Simulation summary

Sc2TaNbO8 (Immm, #71) by DFT (PBEsol) (remark: doubtful: the cell and its end members may not have kept one structure) → ScTaO4–ScNbO4 mixing energy (Cmmm endmembers as reference) 0.151 meV/atom